Simulation summary

Q: What does r²SCAN+rVV10 give for CdBr2 (Pa-3)?
A: The net moment is 0.00 μB/atom.

Q: What does DFT-r2SCAN give for Be8SiC5 (P-4m2)?
A: The net moment is 0.00 μB/atom.

Q: What does DFT-r2SCAN give for Hf2VRu3 (P-3m1)?
A: The net moment is 0.00 μB/atom.

Task: estimate the r²SCAN+U result for Ni2P2O7 (Cc).
Answer: net moment 0.00 μB/atom